At the PBEsol level, Ba6In2ON (No. 225) (remark: doubtful: the cell and its end members may not have kept one structure) shows a ΔH_mix relative to Ba3InO (Pm-3m) and Ba3InN (Pm-3m) of -20.93 meV atom⁻¹.